Within HSE06+D3, BHS (space group No. 58) is found to have a net spin moment of 0.00 Bohr magnetons per atom.
HgCdIn4Se8 (space group F-43m) was studied in r²SCAN, where its net spin moment equals 0.00 Bohr magnetons per atom.
4H-ZnS (space group P63mc) was studied in r²SCAN, where its net spin moment equals 0.00 Bohr magnetons per atom.
CsInSb₃As (space group No. 62) was studied in r²SCAN, where its net spin moment equals 0.00 Bohr magnetons per atom.
Within r²SCAN, TiNb (space group No. 65) is found to have a net spin moment of 0.57 Bohr magnetons per atom.
Within HSE, Zn₄H₂SCl₄ (space group No. 141) is found to have a net spin moment of 0.00 Bohr magnetons per atom.
CuAlCr₂Rh₂S₈ (space group No. 44) was studied in r²SCAN, where its net spin moment equals 0.00 Bohr magnetons per atom.
Na₃LiBe₂F₈ (space group No. 14) was studied in r²SCAN, where its net spin moment equals 0.00 Bohr magnetons per atom.
Sc₂Tc₃Ni (space group No. 194) was studied in r²SCAN, where its net spin moment equals 0.08 Bohr magnetons per atom.
Within r²SCAN, Zr₃N₂ (space group No. 71) is found to have a net spin moment of 0.00 Bohr magnetons per atom.
Within GGA-PBEsol, VSi₂ (space group No. 70) is found to have a net spin moment of 0.00 Bohr magnetons per atom.
LiAl₃Sb₂Te₂ (space group No. 115) was studied in r²SCAN+rVV10, where its net spin moment equals 0.00 Bohr magnetons per atom.
TbMo5ReSe2S6 (space group P1) was studied in r²SCAN (remark: 4f moments left out), where its net spin moment equals 0.00 Bohr magnetons per atom.
Ba₄SrRh₂Pd₂Ge₄H₅F (space group No. 44) was studied in r²SCAN, where its net spin moment equals 0.00 Bohr magnetons per atom.
Within r²SCAN+rVV10, ordered GaSe₀.₅S₀.₅ (space group No. 186) is found to have a net spin moment of 0.00 Bohr magnetons per atom.
NiGa (space group No. 191) was studied in GGA-PBEsol, where its net spin moment equals 0.00 Bohr magnetons per atom.
Ca₂Ni₁₅Sb₂ (space group No. 166) was studied in r²SCAN, where its net spin moment equals 0.37 Bohr magnetons per atom.
Within r²SCAN, MoRu₃B₈ (space group No. 25) is found to have a net spin moment of 0.00 Bohr magnetons per atom.
Si4ON4 (space group Pmc21) was studied in r²SCAN, where its net spin moment equals 0.00 Bohr magnetons per atom.
Within r²SCAN+rVV10, SiO(SO3) (space group Pna21) is found to have a net spin moment of 0.00 Bohr magnetons per atom.
AgCu₂PSe₄ (space group No. 121) was studied in r²SCAN, where its net spin moment equals 0.00 Bohr magnetons per atom.
Within r²SCAN, LaYSbS (space group No. 160) is found to have a net spin moment of 0.00 Bohr magnetons per atom.
Within r²SCAN, Rb₃Ca₂VMo₂O₁₂ (space group No. 5) is found to have a net spin moment of 0.00 Bohr magnetons per atom.
Within r²SCAN+rVV10, SbBr₄ (space group No. 65) is found to have a net spin moment of 0.00 Bohr magnetons per atom.